Simulation summary

* beta-Ga2O3, vacancy-S pair (Vac(Ga)–S(O)), defect charge -3, on Ga sites with 4, 4 and 4 O neighbours at 1.84–1.87, 1.84–1.87 and 1.84–1.87 Å respectively, and the O site with 3 Ga neighbours at 1.84–1.94 Å: DFT-r2SCAN (remark: such values missed their lab check, which had only other elements) Ga 2p XPS binding energy shift from the pristine host (initial-state approximation, one atom 1.0 Å away from the defect center) -0.97 eV, Ga 2p XPS binding energy shift from the pristine host (initial-state approximation, one atom 2.4 Å away from the defect center) -1.42 eV, initial-state contribution to the Ga 2p XPS binding-energy shift from the pristine crystal, averaged over 2 atoms 5.5 Å from the defect centre -0.67 eV
* GaN, Si-Sc pair (Si(Ga)–Sc(Ga)), charge state +1: DFT-r2SCAN (remark: such values missed their lab check, which had only other elements) Ga 2p XPS binding energy shift from the pristine host (initial-state approximation, one atom 2.7 Å away from the defect center) 0.53 eV, initial-state contribution to the Ga 2p XPS binding-energy shift from the pristine crystal, averaged over 3 atoms 2.8 Å from the defect centre 0.53 eV, Ga 2p XPS binding energy shift from the pristine host (initial-state approximation, one atom 3.5 Å away from the defect center) 0.51 eV, Ga 2p XPS binding energy shift from the pristine host (initial-state approximation, one atom 3.6 Å away from the defect center) 0.31 eV, initial-state contribution to the Ga 2p XPS binding-energy shift from the pristine crystal, averaged over 4 atoms 4.2 Å from the defect centre 0.50 eV, Ga 2p XPS binding energy shift from the pristine host (initial-state approximation, one atom 4.8 Å away from the defect center) 0.45 eV